optB86b-vdW on r²SCAN geometries gives Fe diffusion via vacancies in NiAl in Pm-3m, #221 (substituting for Ni, as a complex with a vacant Ni site) (remark: not checked against measurements) an impurity–vacancy binding energy (positive if attractive) of 0.03 eV.